DFT results

crystal	space group	case	method	work function [eV]
LaRuNiGa2	P4/nmm	(100) surface, 4.3 Å film	r²SCAN+rVV10	3.11
monoclinic HfTa2Te6	C2/m	2D slab, 2 ML	DFT (LDA)	4.92
rhombohedral HfP2Sc (10-10) surface	R-3m	6.4 Å thick	r²SCAN+SOC	4.06
CaMgIn	P4/nmm	(100) surface, 13.3 Å film	rev-vdW-DF2	3.34
Ni2W	-	thin (110)-oriented layer, approximately 11 Å thick, {111} in cubic notation, with cobalt replacing the outermost nickel	DFT (PBEsol)	5.10
rhombohedral Ag4CuS2 (0001) surface	R-3m	21.3 Å thick	DFT (LDA)	4.97
trigonal CeCu2LiP2 (11-20) surface	P-3m1	4.0 Å thick	PBEsol+SOC	3.22
monoclinic Hf3Se8Sn	P2/m	2D slab, layer count 1	rev-vdW-DF2	5.97
hexagonal AuInNi2 (10-10) surface	P6mm	5.8 Å thick	hybrid DFT (HSE06)	4.29
trigonal AlNi4ZnZr2 (11-20) surface	P-3m1	10.1 Å thick	hybrid DFT (HSE06)	4.22
tetragonal AgBa2O4 (0 0 1) surface	I4/mmm	12.9 Å thick	DFT (PBEsol)	3.59
Ir4Pt5	I4/mmm	(110) surface, 11.7 Å film	DFT (PBEsol)	5.74